GGA-PBEsol run on hexagonal HfNbC₂ (P6̄m2, No. 187), (112̄0) surface plane, slab thickness = 6.4 Å finished: vacuum work function = 3.74 eV
r²SCAN run on monoclinic Ni₂Cu₃ (C2/m, No. 12), (001) surface plane, slab thickness = 3.9 Å finished: vacuum work function = 4.61 eV
GGA-PBE run on monoclinic W₆C₅ (C2/m, No. 12), (110) surface plane, slab thickness = 4.4 Å finished: vacuum work function = 4.31 eV
r²SCAN run on tetragonal SnSi₂CGe₂ (I4̄m2, No. 119), (100) surface plane, slab thickness = 5.5 Å finished: vacuum work function = 5.01 eV
PBE+D3(BJ) run on orthorhombic CuSe (Pmmn, No. 59), 2D sheet, 3-layer-thick film finished: vacuum work function = 4.90 eV
GGA-PBEsol run on rhombohedral La₂CCl (R3̄m, No. 166), (112̄0) surface plane, slab thickness = 7.6 Å finished: vacuum work function = 2.44 eV
r²SCAN run on ThNi, (100) thin film, with a thickness of about 14 Å finished: vacuum work function = 2.61 eV
rSCAN run on AuAg, (112̄0) thin film, about 7 Å thick, with platinum in place of the outermost silver (remark: doubtful) finished: vacuum work function = 5.21 eV
GGA-PBEsol run on orthorhombic IrNi₂Au (Pmmm, No. 47), (110) surface plane, slab thickness = 8.7 Å finished: vacuum work function = 5.36 eV
GGA-PBE run on monoclinic Ti₃CuAl₂ (P2/m, No. 10), (001) surface plane, slab thickness = 6.8 Å finished: vacuum work function = 4.42 eV
GGA-PBE run on alpha-W, (110) surface plane, slab thickness = 6.7 Å finished: vacuum work function = 4.84 eV [measured: work function = 5.25 eV (bcc, single crystal, (110) face, field emission retarding potential)]
GGA-PBEsol run on tetragonal Hf₄CN₂ (I4̄m2, No. 119), (100) surface plane, slab thickness = 11.3 Å finished: vacuum work function = 3.15 eV
GGA-PBE run on rhombohedral HfTaO₄ (R3̄m, No. 166), (112̄0) surface plane, slab thickness = 5.3 Å finished: vacuum work function = 3.09 eV
GGA-PBE run on GeSe₂, 2D sheet finished: vacuum work function = 5.64 eV
r²SCAN run on tetragonal CaBe₂Ge₂ (P4/nmm, No. 129), (100) surface plane, slab thickness = 8.1 Å finished: vacuum work function = 3.96 eV
GGA-PBE run on tetragonal ZrNbCN (P4/mmm, No. 123), (110) surface plane, slab thickness = 9.1 Å finished: vacuum work function = 2.97 eV